Calculated properties

(100)-oriented LiZnPS$_{4}$ surface (space group I-4), 8.6 Å thick layer
functional: PBEsol
E$_{vac}$ − E$_{CBM}$: 3.64 eV

(001)-oriented Ge$_{6}$Si surface (space group C2/m), film thickness: 9.2 Å, termination: H
functional: PBE
E$_{vac}$ − E$_{CBM}$: 3.65 eV

RuNiAl$_{2}$, (110)-oriented slab, ~10 Å thick, outermost Al replaced by Si
functional: PBE
electron work function: 5.02 eV

Pt$_{3}$In$_{2}$ (space group P6$_{3}$/mmc)
functional: PBEsol
cell volume per atom: 18.4 Å^3/atom